TaReS2Se2 [P3m1] / DFT (LDA) / volume per atom: 18.5 Å^3/atom